Simulation summary

* Ba2Y2TeSe3H2 (space group #69): HSE06 formation energy from the elements -1.7 eV atom⁻¹
* CsPbBr3 (space group #63): PET-OMAD-S (machine-learned potential) formation energy from the elements -1.4 eV atom⁻¹
* Ca6HfS8 (space group #225): LAK (remark: doubtful: it includes the strain energy of another functional's geometry) formation energy from the elements -2.4 eV atom⁻¹
* Ba3Al2Sn2 (space group #71): r²SCAN formation energy from the elements -0.6 eV atom⁻¹